DFT results

crystal	space group	system	theory	remark	d_min(Ni–O), q = 0 [Å]	distance of the Ni atom from the lattice site, charge 0 [Å]
cubic SrTiO3	Pm-3m	point defect Ni_Sr	r²SCAN	this charge state isn't settled	1.87	1.51